Simulation summary

We ran DFT-PBE on the (11-20) surface plane of scandium aluminum arsenide ScAlAs2 in R-3m (3.8 Å film) and found that its surface energy is 0.61 J/m2.
We ran SevenNet-0 (machine-learned potential) on the (100) surface of CoNiCu2 in I-4m2 (3.5 Å film) and found that its surface energy is 1.78 J/m2.
We ran DFT-PBEsol on intermetallic TiAl(11-20) in P-6m2 (4.3 Å film) and found that its surface energy is 1.71 J/m2.
We ran DFT-PBEsol on Ti2NO(11-20) in R-3m (9.0 Å film) and found that its surface energy is 2.57 J/m2.
When HfTi2Si3C6(010) in Cm (14.5 Å film) is calculated with PET-OMAD-S (machine-learned potential), the surface energy is 1.79 J/m2.
We ran RPBE on the (11-20) surface of wurtzite BP in P63mc (4.7 Å film) (remark: doubtful: it includes the strain energy of another functional's geometry) and found that its surface energy is 1.60 J/m2.
When 3R-LaCuO2(11-20) (7.6 Å film) is calculated with DFT-PBEsol, the surface energy is 0.76 J/m2.
When rocksalt MgS(001) in Fm-3m (7.8 Å film) is calculated with MACE-MPA-0+D3(BJ) (machine-learned potential), the surface energy is 0.72 J/m2.